DFT results

* ScTaO$_{4}$ (#31): DFT-PBEsol E$_{form}$ -3.14 eV/atom
* Pt$_{3}$Cu$_{4}$ (#160): DFT-HSE06 (remark: doubtful: it includes the strain energy of another functional's geometry) E$_{form}$ -0.13 eV/atom
* ScPtCu (I4mm): SevenNet-l3i5 (machine-learned potential) E$_{form}$ -0.78 eV/atom
* Pt$_{4}$Pd$_{5}$Zn (#47): DFT-r2SCAN E$_{form}$ -0.14 eV/atom
* Sr$_{3}$Ti$_{2}$O$_{6}$ (#139): BLYP E$_{form}$ -3.05 eV/atom
* Pt$_{2}$SnBi (#187): DFT-HSE06 (remark: doubtful: it includes the strain energy of another functional's geometry) E$_{form}$ -0.52 eV/atom
* SrCaSi$_{4}$ (#119): DFT-HSE06 (remark: doubtful: it includes the strain energy of another functional's geometry) E$_{form}$ -0.33 eV/atom
* Mg$_{5}$PdCu$_{4}$ (#123): SOGGA (remark: doubtful: it includes the strain energy of another functional's geometry) E$_{form}$ -0.16 eV/atom